Simulation summary

V2SnS5Te (P3m1), (0001)-plane biaxial strain: +1.5% by LDA -> net magnetization 0.06 Bohr magnetons per atom
ZrVS4 (I-4) by HSE06 -> net magnetization 0.17 Bohr magnetons per atom
MnRuLaSi2 (C2) by r²SCAN -> net magnetization 0.62 Bohr magnetons per atom
TiFe4Ir (F-43m), +1.2% uniaxial strain along [001] by rVV10 -> net magnetization 1.20 Bohr magnetons per atom
Hf3Cr5 (Cmmm) by GGA-PBEsol (remark: doubtful) -> net magnetization 0.60 Bohr magnetons per atom
Mn4SnC2As (P-6m2) by LDA (remark: not the ground state) -> net magnetization 0.72 Bohr magnetons per atom
MoAg2Br6 (R-3) by SCAN+rVV10 -> net magnetization 0.22 Bohr magnetons per atom
sigma-nickel(II) pyrophosphate by GGA-PBEsol (remark: not the ground state) -> net magnetization 0.36 Bohr magnetons per atom
Hf3V2O10 (R-3m) by r²SCAN -> net magnetization 0.13 Bohr magnetons per atom
Ni7Mn (P-6m2) by HISS -> net magnetization 1.16 Bohr magnetons per atom
TiY3O (Pm-3m), at the lattice parameters of Y3ZrO by LDA -> net magnetization 0.11 Bohr magnetons per atom
TiCsSe2 (C2/c), (100)-plane biaxial strain: -1% by WC -> net magnetization 0.25 Bohr magnetons per atom
FeNaH3 (P63/mmc), 90° spiral spin structure by GGA-PBEsol -> net magnetization 0.00 Bohr magnetons per atom
SrMnCdP (P4/nmm), on the lattice of SrMnZnP by HSE06 -> net magnetization 1.15 Bohr magnetons per atom
PtMn3 (Pm-3m), ↑↑↓ spin order by TM -> net magnetization 0.33 Bohr magnetons per atom
Mo3Se4 (R-3m) by LDA (remark: not the ground state; doubtful: a missing or small moment may come from starting with too little spin, or none) -> net magnetization 0.00 Bohr magnetons per atom
Sn2Ag3Co3 (P-4m2) by r²SCAN -> net magnetization 0.62 Bohr magnetons per atom
VZnInF6 (P312), antiferromagnetic order between adjacent (10-10) planes by GGA-PBEsol -> net magnetization 0.00 Bohr magnetons per atom
InAu2Gd2 (P4/mbm) by r²SCAN -> net magnetization 2.98 Bohr magnetons per atom
CoAg6Cu5 (Immm) by GGA-PBEsol -> net magnetization 0.13 Bohr magnetons per atom
silver chromium thiophosphate (P2/c), uniaxially strained by +1.2% along [001] by r²SCAN+rVV10 (remark: not the ground state) -> net magnetization 0.30 Bohr magnetons per atom
MnAg2GeS4 (I-4), parallel spin configuration by HSE06 -> net magnetization 0.62 Bohr magnetons per atom
MnScLi2Se4 (P2/m) by HSE06 -> net magnetization 0.50 Bohr magnetons per atom
Mn2Hg2S3Te (Pmmm) by GGA-PBEsol (remark: not the ground state) -> net magnetization 1.21 Bohr magnetons per atom